First-principles data

* tetragonal NaTaO3 [P4/mbm]: DFT (r2SCAN) distance to the next valence band 0.00 eV
* Rb2PbSeS [P2_1/m]: r2SCAN+rVV10 distance to the next valence band 0.40 eV
* Na2Ti(BO3)2 [C2/m]: DFT (r2SCAN) distance to the next valence band 0.12 eV
* PbVSbO6 [P312]: DFT (r2SCAN) distance to the next valence band 1.42 eV
* Tl3AgTe2 [P21/c]: r2SCAN+rVV10 distance to the next valence band 0.00 eV
* SnTe3O8 [Ia-3]: DFT (r2SCAN) distance to the next valence band 0.00 eV
* C13H15IO4 [P1]: r2SCAN+rVV10 distance to the next valence band 0.04 eV
* Li6Hf2ZrN6 (lithium hafnium zirconium nitride) [P-31m]: DFT (r2SCAN) distance to the next valence band 0.00 eV